According to r²SCAN, intermetallic V6Mo5Rh (space group Immm) has a shear modulus of 97 GPa and a Young modulus of 257 GPa.
According to r²SCAN, ordered Hf0.875Ti0.125O2 (space group P-1) has a shear modulus of 97 GPa and a Young modulus of 251 GPa.
At the r²SCAN level, SrPbO2 (strontium lead oxide) (space group P21/m) shows a shear modulus of 14 GPa and a Young modulus of 35 GPa.
According to r²SCAN, Sr6N3I2Br (space group P-3m1) has a shear modulus of 29 GPa and a Young modulus of 72 GPa.
According to r²SCAN, NaCu3S3 (sodium copper sulfide) (space group P-31m) has a shear modulus of 19 GPa and a Young modulus of 50 GPa.
According to PBEsol, HfPtGe (hafnium platinum germanide) (space group Pnma) has a shear modulus of 89 GPa and a Young modulus of 232 GPa.
At the r²SCAN level, CuCd2InSe4 (space group I-42m) shows a shear modulus of 19 GPa and a Young modulus of 50 GPa.
According to r²SCAN, intermetallic BaPdBi (space group Pnma) has a shear modulus of 21 GPa and a Young modulus of 54 GPa.
At the r²SCAN level, Te2SeO7 (space group Pmn21) shows a shear modulus of 18 GPa and a Young modulus of 45 GPa.
According to r²SCAN, Dy9B5S21 (space group R3) has a shear modulus of 33 GPa and a Young modulus of 87 GPa.
At the r²SCAN level, Mg4In3 (space group Immm) shows a shear modulus of 19 GPa and a Young modulus of 50 GPa.
According to r²SCAN, Rb2PbO3 (rubidium lead oxide) (space group Pnma) has a shear modulus of 18 GPa and a Young modulus of 48 GPa.
According to r2SCAN+rVV10, intermetallic RbTl2Sn2 (space group I4/mmm) has a shear modulus of 12 GPa and a Young modulus of 32 GPa.
According to r²SCAN, CdCu2GeSe2S2 (space group Pmn21) has a shear modulus of 26 GPa and a Young modulus of 70 GPa.
At the r²SCAN level, HfTi2O (hafnium titanium oxide) (space group C2/c) shows a shear modulus of 75 GPa and a Young modulus of 195 GPa.
According to r²SCAN, CaCuIn2 (space group Cmcm) has a shear modulus of 36 GPa and a Young modulus of 90 GPa.